We ran PBEsol with a finer k-mesh on r²SCAN+rVV10 geometries on (001)-oriented polar orthorhombic Hf0.5Zr0.5O2 (space group Pca2_1) between short-circuited (110)-oriented tungsten electrodes (8 cation planes thick, ordered alloy, bcc W strained to fit the film, abrupt single-domain model, polarization counted from cubic fluorite, with 1/2 H added for each outermost cation at its top interface, at the bottom electrode) (remark: the same calculation in r2SCAN+rVV10 missed its lab check; includes any change in the interface's bonding) and found that its Φn(P away from electrode) − Φn(P toward electrode) is -0.44 eV. We ran r²SCAN+rVV10 on a shorted capacitor of wurtzite Al0.67Sc0.33N (0001) on Pt(111) and under W(110) (8 cation planes thick, ordered alloy with zigzag chains of the rarer cation, fcc Pt and bcc W strained to fit the film, abrupt single-domain model, at the bottom electrode) (remark: this method missed its lab check; an electrode reconstructed; includes any change in the interface's bonding) and found that its Φn(P away from electrode) − Φn(P toward electrode) is -0.42 eV and its effective screening length of the metal–ferroelectric interface is -0.017 angstrom. When (001)-oriented polar orthorhombic Hf0.5Zr0.5O2 (space group Pca2_1) between short-circuited (110)-oriented molybdenum electrodes (8 cation planes thick, ordered alloy, bcc Mo strained to fit the film, abrupt single-domain model, polarization counted from cubic fluorite, with Ru in place of the metal of the electrode's first plane at its top interface, at the bottom electrode) is calculated with TASK on r²SCAN+rVV10 geometries (remark: the same calculation in r2SCAN+rVV10 missed its lab check; an electrode reconstructed; includes any change in the interface's bonding), the Φn(P away from electrode) − Φn(P toward electrode) is 0.25 eV. When a shorted capacitor of polar (Pca21) Hf0.5Zr0.5O2 (001) on Ti-ended TiN(111) and under Au(111) (8 cation planes thick, ordered alloy, rock-salt TiN and fcc Au strained to fit the film, abrupt single-domain model, polarization counted from cubic fluorite, at the top electrode) is calculated with spin-polarized r²SCAN+rVV10 on geometries relaxed without spin (remark: the same calculation in r2SCAN+rVV10 missed its lab check; an electrode reconstructed; includes any change in the interface's bonding), the Φn(P away from electrode) − Φn(P toward electrode) is -1.14 eV. When the short-circuited TiN(111)/Pca2_1-Hf0.5Zr0.5O2(001)/TiN(111) heterostructure with each electrode terminated by its Ti plane (8 cation planes thick, ordered alloy, rock-salt TiN strained to fit the film, abrupt single-domain model, polarization counted from cubic fluorite, with 1/2 O added for each outermost cation at its top interface, at the bottom electrode) is calculated with spin-polarized r²SCAN+rVV10 on geometries relaxed without spin (remark: the same calculation in r2SCAN+rVV10 missed its lab check; electrons in the film probably pin an interface's barrier; includes any change in the interface's bonding), the Φn(P away from electrode) − Φn(P toward electrode) is 0.45 eV. When (111)-oriented polar orthorhombic Hf0.5Zr0.5O2 (space group Pca2_1) between short-circuited (0001)-oriented ruthenium electrodes (6 cation planes thick, ordered alloy, hcp Ru strained to fit the film, abrupt single-domain model, polarization counted from cubic fluorite, with Pt in place of the metal of the electrode's first plane at its top interface, at the top electrode) is calculated with LDA on r²SCAN+rVV10 geometries (remark: the same calculation in r2SCAN+rVV10 missed its lab check; includes any change in the interface's bonding), the Φn(P away from electrode) − Φn(P toward electrode) is 0.22 eV. When a wurtzite-structured Al0.86Sc0.14N(0001) thin film with nitrogen-terminated WN(0001) top and bottom electrodes shorted together (8 cation planes thick, ordered alloy with zigzag chains of the rarer cation, NiAs-type WN strained to fit the film, abrupt single-domain model) is calculated with PBEsol on r²SCAN+rVV10 geometries (remark: the same calculation in r2SCAN+rVV10 missed its lab check; an electrode reconstructed; includes any change in the interface's bonding), the Φn(P away from electrode) − Φn(P toward electrode) is -0.28 eV. When a shorted capacitor of polar (Pca21) Hf0.5Zr0.5O2 (111) between Pt(111) electrodes (6 cation planes thick, ordered alloy, fcc Pt strained to fit the film, abrupt single-domain model, polarization counted from cubic fluorite, with Y in place of all the outermost cations and 1/2 O removed for each outermost cation at its top interface, at the top electrode) is calculated with LDA on r²SCAN+rVV10 geometries (remark: the same calculation in r2SCAN+rVV10 missed its lab check; an electrode reconstructed; includes any change in the interface's bonding), the Φn(P away from electrode) − Φn(P toward electrode) is 0.63 eV. When a short-circuited Pt(001)/PbTiO3(001)/Pt(001) capacitor with a tetragonal P4mm film (17 cation planes thick, ending in PbO, fcc Pt strained to fit the film, abrupt single-domain model, with Ba in place of all the outermost cations at its top interface, at the bottom electrode) is calculated with PBEsol on r²SCAN+rVV10 geometries (remark: the same calculation in r2SCAN+rVV10 missed its lab check; carriers spilled into the film in r2SCAN+rVV10, so barriers and fields reflect a pinned band edge, not the interface; includes any change in the interface's bonding), the Φn(P away from electrode) − Φn(P toward electrode) is 0.22 eV. We ran PBEsol with a finer k-mesh on r²SCAN+rVV10 geometries on a shorted capacitor of polar (Pca21) Hf0.5Zr0.5O2 (001) between O-ended RuO2(100) electrodes (8 cation planes thick, ordered alloy, rutile RuO2 strained to fit the film, abrupt single-domain model, polarization counted from cubic fluorite, with 1/2 O removed and 1/2 F added for each outermost cation at its top interface, at the bottom electrode) (remark: the same calculation in r2SCAN+rVV10 missed its lab check; an electrode reconstructed; sensitive to spin; includes any change in the interface's bonding) and found that its Φn(P away from electrode) − Φn(P toward electrode) is 1.45 eV. When a parallel-plate capacitor of wurtzite-type Ga0.67Sc0.33N(0001) with both Pd(111) plates grounded (8 cation planes thick, ordered alloy with zigzag chains of the rarer cation, fcc Pd strained to fit the film, abrupt single-domain model) is calculated with PBEsol with a finer k-mesh on r²SCAN+rVV10 geometries (remark: the same calculation in r2SCAN+rVV10 missed its lab check; includes any change in the interface's bonding), the Φn(P away from electrode) − Φn(P toward electrode) is 0.16 eV. We ran spin-polarized r²SCAN+rVV10 on geometries relaxed without spin on a RuAl(110)/Pca2_1-Hf0.5Zr0.5O2(001)/RuAl(110) heterostructure under short-circuit boundary conditions (8 cation planes thick, ordered alloy, CsCl-type RuAl strained to fit the film, abrupt single-domain model, polarization counted from cubic fluorite, with 1/2 O removed and 1/2 F added for each outermost cation at its top interface, at the top electrode) (remark: the same calculation in r2SCAN+rVV10 missed its lab check; includes any change in the interface's bonding) and found that its Φn(P away from electrode) − Φn(P toward electrode) is -0.73 eV. When a shorted capacitor of wurtzite Al0.67Sc0.33N (0001) between Mo(110) electrodes (8 cation planes thick, ordered alloy with zigzag chains of the rarer cation, bcc Mo strained to fit the film, abrupt single-domain model, with 1/3 H added for each outermost cation at its top interface, at the top electrode) is calculated with TASK on r²SCAN+rVV10 geometries (remark: the same calculation in r2SCAN+rVV10 missed its lab check; includes any change in the interface's bonding), the Φn(P away from electrode) − Φn(P toward electrode) is -0.30 eV. When (001)-oriented polar orthorhombic HfO2 (space group Pca2_1) between short-circuited (110)-oriented molybdenum electrodes (8 cation planes thick, bcc Mo strained to fit the film, abrupt single-domain model, polarization counted from cubic fluorite, with 1 O removed for each outermost cation at its top interface, at the bottom electrode) is calculated with PBEsol with a finer k-mesh on r²SCAN+rVV10 geometries (remark: the same calculation in r2SCAN+rVV10 missed its lab check; includes any change in the interface's bonding), the Φn(P away from electrode) − Φn(P toward electrode) is -0.62 eV. We ran r²SCAN+rVV10 on (001)-oriented polar orthorhombic ZrO2 (space group Pca2_1) between short-circuited (0001)-oriented ruthenium electrodes (8 cation planes thick, hcp Ru strained to fit the film, abrupt single-domain model, polarization counted from cubic fluorite) (remark: this method missed its lab check; the electrode is strained by up to 5.5%; includes any change in the interface's bonding) and found that its Φn(P away from electrode) − Φn(P toward electrode) is -0.47 eV and its effective screening length of the metal–ferroelectric interface is -0.034 angstrom. We ran TASK on r²SCAN+rVV10 geometries on an MFM capacitor at 0 V (ferroelectric: Pca21 Hf0.5Zr0.5O2 (111), both electrodes: Ir (111)) (6 cation planes thick, ordered alloy, fcc Ir strained to fit the film, abrupt single-domain model, polarization counted from cubic fluorite, with 1/2 H added for each outermost cation at its top interface, at the bottom electrode) (remark: the same calculation in r2SCAN+rVV10 missed its lab check; includes any change in the interface's bonding) and found that its Φn(P away from electrode) − Φn(P toward electrode) is -0.19 eV. We ran TASK on r²SCAN+rVV10 geometries on a w-AlN(0001) parallel-plate capacitor (TiC(110) plates, shorted, V = 0) (8 cation planes thick, rock-salt TiC strained to fit the film, single domain) (remark: the same calculation in r2SCAN+rVV10 missed its lab check; an electrode reconstructed; an interface reacted; includes any change in the interface's bonding) and found that its Φn(P away from electrode) − Φn(P toward electrode) is 0.47 eV. We ran r²SCAN+rVV10 on the short-circuited TaN(111)/Pca2_1-Hf0.5Zr0.5O2(001)/TaN(111) heterostructure with each electrode terminated by its Ta plane (8 cation planes thick, ordered alloy, rock-salt TaN strained to fit the film, abrupt single-domain model, polarization counted from cubic fluorite, with 1/2 O removed and 1/2 N added for each outermost cation at its top interface, at the top electrode) (remark: this method missed its lab check; an electrode reconstructed; a band edge is near the Fermi level in r2SCAN+rVV10, so carriers may spill into the film; electrons in the film probably pin an interface's barrier; includes any change in the interface's bonding) and found that its Φn(P away from electrode) − Φn(P toward electrode) is 1.18 eV. We ran r²SCAN+rVV10 on a parallel-plate capacitor of wurtzite-type Zn0.67Mg0.33O(0001) with both Pd(111) plates grounded (8 cation planes thick, ordered alloy with zigzag chains of the rarer cation, fcc Pd strained to fit the film, abrupt single-domain model) (remark: this method missed its lab check; sensitive to spin; includes any change in the interface's bonding) and found that its Φn(P away from electrode) − Φn(P toward electrode) is -0.15 eV and its effective screening length of the metal–ferroelectric interface is -0.008 angstrom. We ran RPBE on r²SCAN+rVV10 geometries on an MFM capacitor at 0 V (ferroelectric: Pca21 Hf0.5Zr0.5O2 (111), both electrodes: Rh (111)) (6 cation planes thick, ordered alloy, fcc Rh strained to fit the film, abrupt single-domain model, polarization counted from cubic fluorite, with 1 O removed for each outermost cation at its top interface, at the bottom electrode) (remark: the same calculation in r2SCAN+rVV10 missed its lab check; includes any change in the interface's bonding) and found that its Φn(P away from electrode) − Φn(P toward electrode) is -0.18 eV. We ran PBEsol on r²SCAN+rVV10 geometries on a shorted capacitor of polar (Pca21) HfO2 (001) between W(110) electrodes (8 cation planes thick, bcc W strained to fit the film, abrupt single-domain model, polarization counted from cubic fluorite, with 1/2 O added for each outermost cation at its top interface, at the top electrode) (remark: the same calculation in r2SCAN+rVV10 missed its lab check; includes any change in the interface's bonding) and found that its Φn(P away from electrode) − Φn(P toward electrode) is -0.14 eV. When a zero-bias junction of w-Al0.86B0.14N(0001) with Si-terminated CoSi2(111) on both sides (8 cation planes thick, ordered alloy with zigzag chains of the rarer cation, fluorite-type CoSi2 strained to fit the film, abrupt single-domain model) is calculated with LDA on r²SCAN+rVV10 geometries (remark: the same calculation in r2SCAN+rVV10 missed its lab check; the electrode is strained by up to 7.1%; an electrode reconstructed; includes any change in the interface's bonding), the Φn(P away from electrode) − Φn(P toward electrode) is -0.22 eV. We ran TASK on r²SCAN+rVV10 geometries on (111)-oriented polar orthorhombic HfO2 (space group Pca2_1) between short-circuited (0001)-oriented ruthenium electrodes (6 cation planes thick, hcp Ru strained to fit the film, abrupt single-domain model, polarization counted from cubic fluorite, with 1/2 O removed and 1/2 F added for each outermost cation at its top interface, at the top electrode) (remark: the same calculation in r2SCAN+rVV10 missed its lab check; includes any change in the interface's bonding) and found that its Φn(P away from electrode) − Φn(P toward electrode) is -0.38 eV. We ran PBEsol on r²SCAN+rVV10 geometries on a parallel-plate capacitor of wurtzite-type Al0.67Sc0.33N(0001) with both Pt(111) plates grounded (8 cation planes thick, ordered alloy with zigzag chains of the rarer cation, fcc Pt strained to fit the film, abrupt single-domain model, with W in place of the metal of the electrode's first plane at its top interface, at the top electrode) (remark: the same calculation in r2SCAN+rVV10 missed its lab check; an electrode reconstructed; includes any change in the interface's bonding) and found that its Φn(P away from electrode) − Φn(P toward electrode) is -0.76 eV. When a parallel-plate capacitor of wurtzite-type Zn0.67Mg0.33O(0001) with both W(110) plates grounded (8 cation planes thick, ordered alloy with zigzag chains of the rarer cation, bcc W strained to fit the film, single domain) is calculated with LDA on r²SCAN+rVV10 geometries (remark: the same calculation in r2SCAN+rVV10 missed its lab check; the electrode is strained by up to 5.7%; an interface reacted; carriers spilled into the film in r2SCAN+rVV10, so barriers and fields reflect a pinned band edge, not the interface; includes any change in the interface's bonding), the Φn(P away from electrode) − Φn(P toward electrode) is -0.59 eV. When a shorted metal/Al0.67Sc0.33N/metal structure ((0001)-oriented wurtzite film, Ru(0001) electrodes) (8 cation planes thick, ordered alloy with zigzag chains of the rarer cation, hcp Ru strained to fit the film, abrupt single-domain model, with 1 N added for each outermost cation at its top interface, at the bottom electrode) is calculated with PBEsol on r²SCAN+rVV10 geometries (remark: the same calculation in r2SCAN+rVV10 missed its lab check; includes any change in the interface's bonding), the Φn(P away from electrode) − Φn(P toward electrode) is -0.05 eV. When a shorted capacitor of polar (Pca21) Hf0.5Zr0.5O2 (001) on Ti-ended TiN(111) and under Pd(111) (8 cation planes thick, ordered alloy, rock-salt TiN and fcc Pd strained to fit the film, abrupt single-domain model, polarization counted from cubic fluorite, at the bottom electrode) is calculated with spin-polarized r²SCAN+rVV10 on geometries relaxed without spin (remark: the same calculation in r2SCAN+rVV10 missed its lab check; the top electrode is strained by up to 5.4%; includes any change in the interface's bonding), the Φn(P away from electrode) − Φn(P toward electrode) is 0.82 eV. When a shorted metal/AlN/metal structure ((0001)-oriented wurtzite film, Ru(0001) electrodes) (8 cation planes thick, hcp Ru strained to fit the film, abrupt single-domain model, with 1/3 N added for each outermost cation at its top interface, at the bottom electrode) is calculated with RPBE on r²SCAN+rVV10 geometries (remark: the same calculation in r2SCAN+rVV10 missed its lab check; includes any change in the interface's bonding), the Φn(P away from electrode) − Φn(P toward electrode) is -0.12 eV. We ran TASK on r²SCAN+rVV10 geometries on a shorted capacitor of wurtzite Al0.67Sc0.33N (0001) on Pt(111) and under Pd(111) (8 cation planes thick, ordered alloy with zigzag chains of the rarer cation, fcc Pt and fcc Pd strained to fit the film, abrupt single-domain model, at the top electrode) (remark: the same calculation in r2SCAN+rVV10 missed its lab check; includes any change in the interface's bonding) and found that its Φn(P away from electrode) − Φn(P toward electrode) is 0.30 eV. We ran PBEsol on r²SCAN+rVV10 geometries on the short-circuited TiN(111)/Pca2_1-HfO2(001)/TiN(111) heterostructure with each electrode terminated by its Ti plane (8 cation planes thick, rock-salt TiN strained to fit the film, abrupt single-domain model, polarization counted from cubic fluorite, with 1/2 O removed and 1/2 F added for each outermost cation at its top interface, at the top electrode) (remark: the same calculation in r2SCAN+rVV10 missed its lab check; includes any change in the interface's bonding) and found that its Φn(P away from electrode) − Φn(P toward electrode) is 0.28 eV. We ran PBEsol on r²SCAN+rVV10 geometries on a shorted capacitor of polar (Pca21) Hf0.5Zr0.5O2 (001) between Co-ended CoSi2(001) electrodes (8 cation planes thick, ordered alloy, fluorite-type CoSi2 strained to fit the film, abrupt single-domain model, polarization counted from cubic fluorite) (remark: the same calculation in r2SCAN+rVV10 missed its lab check; the electrode is strained by up to 5.1%; includes any change in the interface's bonding) and found that its Φn(P away from electrode) − Φn(P toward electrode) is -1.46 eV. We ran RPBE on r²SCAN+rVV10 geometries on a shorted capacitor of wurtzite Al0.67Sc0.33N (0001) on Pt(111) and under Zr-ended ZrN(111) (8 cation planes thick, ordered alloy with zigzag chains of the rarer cation, fcc Pt and rock-salt ZrN strained to fit the film, abrupt single-domain model, at the bottom electrode) (remark: the same calculation in r2SCAN+rVV10 missed its lab check; includes any change in the interface's bonding) and found that its Φn(P away from electrode) − Φn(P toward electrode) is -0.55 eV.